Simulation summary

orthorhombic C1 N3 Ta2 V2 (Pmm2) was studied in SCAN (remark: doubtful: the average over energy may be far from the value at the Fermi level itself, and can even change the other way), where its density of electronic states g(E) within roughly 0.2 eV on either side of the Fermi level equals 0.429 states/eV per atom.
cubic Au1 Ga1 Li2 (F-43m) was studied in optB86b-vdW, where its density of electronic states g(E) within roughly 0.2 eV on either side of the Fermi level equals 0.300 states/eV per atom and its ⟨v<sub>F</sub>⟩ equals 10.21 10⁵ m/s.
Within r²SCAN, rhombohedral C1 P1 Sc2 (R-3m) (with the lattice vectors of Sc<sub>2</sub>PO) is found to have a density of electronic states g(E) within roughly 0.2 eV on either side of the Fermi level of 0.527 states/eV per atom, a ⟨v<sub>F</sub>⟩ of 5.048 10⁵ m/s, an orientationally averaged unscreened plasma frequency of 5.333 eV, an unscreened plasma energy in the basal plane of 5.480 eV, an unscreened plasma frequency along c of 5.028 eV and a mean ρ<sub>0</sub> × λ over crystal directions of 10.00 10⁻¹⁶ Ω m².
tetragonal Fe1 Pt1 (P4/nmm) was studied in DFT-LDA, where its density of electronic states g(E) within roughly 0.2 eV on either side of the Fermi level equals 1.080 states/eV per atom, its ⟨v<sub>F</sub>⟩ equals 3.223 10⁵ m/s, its spin polarisation near the Fermi level equals -10.51 % and its maximum local spin moment equals 2.565 Bohr magnetons. Experiment gives Fe1 Pt1 (CuAuI type, P4/mmm) an ordered moment of 2.8 μB (for Fe, 300 K, atomically ordered).